Computed values

Compound; Symmetry; Theory; Volume [Å³ per atom]
trigonal PdPtSb2; P-3m1; DFT (r2SCAN); 20.8